Simulation summary

Ag1 Cr1 F4 O1 in P-1 was studied in r²SCAN+U, where its calculated energy gap for the semiconducting spin direction equals 3.16 eV.

Within r²SCAN, Bi1 C1 Sc4 Sn1 in Cmcm is found to have a first-neighbor distance r(Sc–C) of 2.24 Å, a first-neighbor distance r(Sc–Sn) of 3.03 Å and a first-neighbor distance r(Sc–Bi) of 3.04 Å.

Cu2 Ge1 Pt5 in Pbam was studied in r²SCAN, where its Pt 5d projected DOS at the Fermi level (states/eV per Pt atom) equals 0.68, its Cu 3d projected DOS at the Fermi level (states/eV per Cu atom) equals 0.36, its Ge 4s projected DOS at the Fermi level (states/eV per Ge atom) equals 0.071 and its Ge 4p projected DOS at the Fermi level (states/eV per Ge atom) equals 0.35.

Within r²SCAN, Ag3 Ba2 La1 O6 in P4/mmm is found to have an imaginary part of the interband dielectric function at 0.5 eV of 0.72, an imaginary part of the interband dielectric function at 0.75 eV of 0.13, an imaginary part of the interband dielectric function at 1 eV of 0.26, an imaginary part of the interband dielectric function at 1.25 eV of 0.48, an imaginary part of the interband dielectric function at 1.5 eV of 1.9 and an imaginary part of the interband dielectric function at 2 eV of 1.0.

Ni2 O6 Pd1 Ti1 in R3 was studied in r²SCAN+U shifted to the HSE06 gap, where its n(0) equals 2.72, its optical dielectric constant equals 7.42, its index of refraction at 589 nm equals 3.13, its static electronic birefringence equals 0.010, its optical birefringence at 589 nm equals 0.088 and its threshold energy for direct absorption of 1 per micrometer equals 2.30 eV.

Within r²SCAN, Co1 Ge1 Sc1 in P-62m is found to have an EFG Vzz (Sc) of -0.92 ×10²¹ V/m², a scandium electric field gradient (EFG) asymmetry parameter of 0.42, a magnitude of CQ(Sc) of 4.89 MHz, a highest ν_NQR(Sc) of 1.03 MHz, an EFG Vzz (Co) of -5.55 ×10²¹ V/m² and a cobalt electric field gradient (EFG) asymmetry parameter of 0.78.

Within HSE, Ag2SiP2 in I-42d is found to have a calculated Eg of 0.63 eV.

Within HSE, Ag2 O8 P2 V1 in P2_1/c is found to have a calculated Eg of 3.61 eV.

Within r²SCAN+rVV10, C22H13IO2 in P-1 is found to have a first-neighbor distance r(C–H) of 1.08 Å, a first-neighbor distance r(C–O) of 1.21 Å, a C–C nearest-neighbor distance of 1.35 Å and a first-neighbor distance r(C–I) of 2.07 Å.

C1 Nb4 Zn2 in Fd-3m was studied in r²SCAN, where its reflectance at 450 nm equals 55 %, its reflectance at 550 nm equals 55 %, its reflectance at 633 nm equals 59 % and its reflectance at 650 nm equals 60 %.

Measurements on CoAsS (cobaltite, Pca21) find a band gap of 0.5 eV. Within HSE, CoAsS in Pmn21 is found to have a calculated direct band gap of 1.77 eV and a calculated band gap with SOC of 0.79 eV.

C12H12Cl4N2O2Pu in P-1 was studied in r²SCAN+rVV10, where its calculated Eg equals 1.52 eV.

LaPd3Al2 in P6/mmm was studied in r²SCAN, where its per-atom electron population of the occupied Al(3p) states equals 2.0 and its normalized first moment of the occupied Al 3p projected density of states about EF equals -3.35 eV.

Be1 K1 Te3 Ti1 in P2_1/m was studied in r²SCAN+rVV10, where its magnetic moment per atom equals 0.17 μB per atom.

Within r²SCAN, Ga1 Ir2 La1 P1 in P4/nmm is found to have an imaginary part of the interband dielectric function at 0.5 eV of 55, an imaginary part of the interband dielectric function at 0.75 eV of 41, an imaginary part of the interband dielectric function at 1 eV of 26, an imaginary part of the interband dielectric function at 1.25 eV of 14, an imaginary part of the interband dielectric function at 1.5 eV of 12 and an imaginary part of the interband dielectric function at 2 eV of 16.

Within HSE, ZnCoRhO4 in Imma is found to have a calculated direct band gap of 2.53 eV and a calculated band gap with SOC of 2.52 eV.